Crystal	Symmetry	Case	Theory	Remark	Result
TiMo3	Immm	-	HSE06 hybrid DFT	-	DOS near EF (about ±0.4 eV) 0.515 states/eV per atom
(100)-oriented Pd3Bi surface	Pmma	film thickness 16.4 Å	HSE12	-	DOS near EF (about ±0.2 eV) 0.349 states/eV per atom
(10-10)-oriented NbNi2 surface	P63/mmc	film thickness 8.2 Å	BEEF-vdW	-	DOS near EF (about ±0.2 eV) 1.379 states/eV per atom
GdBiO3	Cm	-	HSE06 hybrid DFT	-	net magnetization 1.40 Bohr magnetons per atom
Sr2ScBiO6	R-3	(11-20) surface, 8.7 Å film	HSE06 hybrid DFT	-	surface formation energy 1.12 J m-2
CdRhF6	R-3	neutral Cd-site vacancy, 32-atom cell, chemical potentials of the pure elements	PET-OMat-S+D3(BJ) (machine-learned potential)	-	formation enthalpy 4.77 eV
LaPd3In2	P63/mmc	neutral interstitial La, calculated in a cell of 36 atoms	rev-vdW-DF2	-	DOS near EF (about ±0.4 eV) 0.516 states/eV per atom
FeCoZn	-	thin film exposing the (110) face, thickness ~10 Å, Rh replacing the outermost Co atoms	HSE06 hybrid DFT	-	calculated VBM–CBM gap 0.00 eV
(110)-oriented Ca2Pd3 surface	Cmce	film thickness 4.7 Å	r2SCAN+rVV10	-	WF 3.66 eV
V3FeGaSe8	R3m	neutral Se-site vacancy (next to 1 Fe and 2 V), calculated in a cell of 26 atoms	DFT (PBEsol)	-	DOS near EF (about ±0.4 eV) 0.480 states/eV per atom; spin polarization near the Fermi level 5.26 %; net μ_spin per cell 8.003 μB; largest on-site spin moment 1.486 μB
(11-20)-oriented Y5P4Sb surface	R-3m	film thickness 8.0 Å	HSE06 hybrid DFT	doubtful: it includes the strain energy of another functional's geometry	surface formation energy 1.38 J m-2
Cr12GaSn2	I4/m	-	SCAN	-	DOS near EF (about ±0.4 eV) 0.610 states/eV per atom
LiNbO2	P63/mmc	As atom occupying a Li lattice site, 1-in-8 replacement	r2SCAN meta-GGA	-	a 2.914 Å; lattice parameter c 11.14 Å; mean distance between the dopant and its 6 nearest neighbours 2.397 Å; volume change per atom 7.588 %
(11-20)-oriented La2RhPtP2 surface	P-6m2	film thickness 6.2 Å	r2SCAN+D3(BJ)	-	DOS near EF (about ±0.2 eV) 0.701 states/eV per atom
Mg2Fe3P	R-3m	neutral P-site vacancy, calculated in a cell of 24 atoms	r2SCAN meta-GGA	not the ground state	mean outward NN displacement Δr around the defect -0.085 Å; maximum host-atom displacement 0.093 Å
(101)-oriented CaCu8As4 surface	I4/m	film thickness 3.6 Å	DFT (PBEsol)	-	surface formation energy 1.03 J m-2
PtSSe	P-3m1	In atom occupying a Pt lattice site, 1-in-8 replacement	PET-OMat-S (machine-learned potential)	doubtful: it includes the strain energy of another functional's geometry	substitutional energy 0.31 eV
V2Ru	Cmcm	-	DFT (PBEsol)	-	ΔEf -0.31 eV/atom
Zr5ZnSn3	P63/mcm	Al substituting for Zn, 1 in 4	r2SCAN meta-GGA	-	a 8.682 Å; lattice parameter c 5.893 Å; mean distance between the dopant and its 8 nearest neighbours 2.801 Å; volume change per atom 0.225 %
Mn10FeOs	P1	-	OFR2	-	DOS near EF (about ±0.4 eV) 1.304 states/eV per atom
Mn2Hg5	P4/mbm	(100) surface, 14.6 Å film	r2SCAN meta-GGA	-	net magnetization 1.20 Bohr magnetons per atom
A15 Mo3Ge	-	Ni atom occupying a Ge lattice site, 1-in-8 replacement	r2SCAN meta-GGA	-	substitutional energy 0.49 eV
La2SnI2	R-3m	Y atom occupying a La lattice site, 1-in-14 replacement	vdW-DF-cx	doubtful: it includes the strain energy of another functional's geometry	substitutional energy 0.08 eV
ThPtAl	P-62m	-	r2SCAN+SOC	-	DOS near EF (about ±0.2 eV) 0.386 states/eV per atom